Computed values

Q: What does LAK on r2SCAN geometries give for a Zn atom (neighbours O at 1.93, 1.97 and 2.01 Å; nearest metal Zn at 2.93 Å; 1.97 Å from the defect) at an O vacancy (charge +1; the missing O was bonded to 2 Ga and 1 Zn; nearest metals Ga at 1.6 Å, Zn at 2.0 Å, Ga at 2.9 Å, Zn at 3.0 Å and Ga at 3.4 Å) in amorphous Ga-Zn oxide (Ga:Zn = 1:5) (remark: a learned potential made the glass; this form is never the stable one in HSE06)?
A: The net s spin on the atom (in its PAW sphere) is 0.009 electrons, the net p spin on the atom (in its PAW sphere) is 0.021 electrons and the net d spin on the atom (in its PAW sphere) is 0.015 electrons.